Compound	Method	Shortest bond from adsorbate C to surface Ni [Å]	Longest C-C bond length within the adsorbate [Å]	Longest C-H bond length within the adsorbate [Å]
CHCCHCHC adsorbed on Ni(111)	rev-vdW-DF2	1.85	1.45	1.10